Calculated properties

crystal & space group & theory & Fermi-surface average of vF [10⁵ m/s] & polarization-averaged intraband plasma energy [eV] & product of resistivity and electron mean free path, averaged over directions [10⁻¹⁶ Ω m²] \\
\hline
cubic IrSr2 & No. 225 & PBEsol & 3.621 & 3.498 & 15.75 \\